- WCo$_{4}$Al (space group No. 216): r²SCAN (remark: doubtful) lowest optical-branch frequency at the BZ center (negative for an imaginary mode) -92.96 cm-1
- BaYLiTe$_{3}$ (space group No. 63): PBEsol lowest optical-branch frequency at the BZ center (negative for an imaginary mode) 34.91 cm-1